DFT results

| compound | symmetry | case | theory | longest distance from Pt to its first shell of neighbours [Å] | mean transverse strain [%] |
|---|---|---|---|---|---|
| Ru$_{2}$PtNiGe$_{4}$ | Pm | +1% uniaxial strain along [100] | DFT (PBEsol) | 3.187 | -0.440 |